rutile SnO2 in P42/mnm, Nb on Sn's site next to Zn on Sn's site, charge +1, spin 1, about C1 symmetry, nucleus: Sn with 6 O at 2.01 to 2.17 Å, 2.17 Å from the atom with the most spin, mean of 2 alike by DD-PBE0 on HSE06 geometries (remark: the isotropic part lacks core polarization) => Fermi contact term of the ¹¹⁹Sn hyperfine interaction 68.9 MHz, ¹¹⁹Sn dipolar hyperfine coupling T (A∥ = a_iso + 2T) 2.89 MHz